Calculated properties

r2SCAN run on BaO2 in C2/c finished: elastic stiffness C11 = 132 GPa, elastic stiffness C12 = 43.2 GPa, elastic stiffness C13 = 43.9 GPa, elastic stiffness C22 = 116 GPa, elastic stiffness C23 = 42.4 GPa, elastic stiffness C33 = 108 GPa